Computed values

Task: estimate the r2SCAN+U result for O$_{8}$P$_{2}$TiY (C2, monoclinic).
Answer: electrons per atom (filled shells, Y 4d) 1.0, band centre from the valence band top (filled shells, Y 4d) -5.57 eV, electrons per atom (filled shells, Ti 3d) 2.1, band centre from the valence band top (filled shells, Ti 3d) -3.06 eV, electrons per atom (filled shells, P 3p) 1.0 and band centre from the valence band top (filled shells, P 3p) -7.26 eV

Task: estimate the r2SCAN+rVV10 result for Tl2ThI4Br2 (C2/m).
Answer: electrons per atom (filled shells, Tl 6s) 2.0, band centre from the valence band top (filled shells, Tl 6s) -3.89 eV, electrons per atom (filled shells, Tl 6p) 0.8, electrons per atom (filled shells, Th 6d) 2.2, electrons per atom (filled shells, Th 5f) 0.6 and band centre from the valence band top (filled shells, Th 5f) -0.92 eV

Task: estimate the r2SCAN meta-GGA result for Y2ZrIr4Ge3 (P-4m2).
Answer: electrons per atom (filled shells, Ge 4s) 1.3, band centre from the Fermi level (filled shells, Ge 4s) -9.77 eV, electrons per atom (filled shells, Ge 4p) 2.9 and band centre from the Fermi level (filled shells, Ge 4p) -4.10 eV

Task: estimate the r2SCAN+rVV10 result for Br$_{6}$Li$_{2}$Po (P$\bar{3}$1m, trigonal).
Answer: electrons per atom (filled shells, Po 6p) 2.7, electrons per atom (filled shells, Br 4p) 5.4 and band centre from the valence band top (filled shells, Br 4p) -1.30 eV